crystal	symmetry	case	theory	remark	result
antiferrodistortive SrTiO3	-	substitutional Ag impurity at the Ti site, net spin moment: 2 μB for charge -1, 1 μB for charge -2	r2SCAN + one-dimensional multiphonon theory with HSE06 coupling	the carrier changes its orbital on the way; depends on the cell's size; may include a distortion of the host itself; other routes probably dominate; depends on where the coupling is taken; such values missed their lab check badly, and real capture can be far faster	σp (direct multiphonon, 300 K, q = -2) 1.7e-16 cm²
tetragonal rutile SnO2	-	substitutional Ir impurity at the Sn site, net spin moment: 2 μB for charge +1, 1 μB for charge 0	DD-r2SCAN + one-dimensional multiphonon theory with HSE06 coupling	other routes probably dominate; depends on where the coupling is taken; such values missed their lab check badly, and real capture can be far faster	σp (direct multiphonon, 300 K, q = 0) 1e-24 cm²
beta-Si3N4	P63/m	O on N's site next to a vacancy of N, on the N site with 3 Si neighbours at a mean 1.73 Å and the N site with 3 Si neighbours at a mean 1.74 Å, net spin 0 μB at charge 0 and 1 μB at charge -1, in a metastable form at charge -1	HSE06 + one-dimensional multiphonon theory	from an extrapolated curve; such values missed their lab check badly, and real capture can be far faster	electron capture cross-section σn at 300 K via direct multiphonon emission, defect charge q = 0 before capture 1.3e-16 cm²; electron capture cross-section σn at 150 K via direct multiphonon emission, defect charge q = 0 before capture 1.6e-16 cm²; electron capture cross-section σn at 450 K via direct multiphonon emission, defect charge q = 0 before capture 1.2e-16 cm²; Cn (300 K, direct multiphonon capture, defect charge q = 0 before capture) 1.8e-09 cm³/s; activation energy of the electron capture cross-section near 300 K, charge state 0 -0.01 eV
2H-WS2	P63/mmc	interstitial H, net spin 0 μB at charge +1 and 1 μB at charge 0, in a metastable form at charge +1	DD-r2SCAN + one-dimensional multiphonon theory with HSE06 coupling	one vibration describes it poorly; from an extrapolated curve; near or past the s-wave limit, so it only shows fast capture; such values missed their lab check badly, and real capture can be far faster	electron capture cross-section σn at 300 K via direct multiphonon emission, defect charge q = +1 before capture 2.8e-13 cm²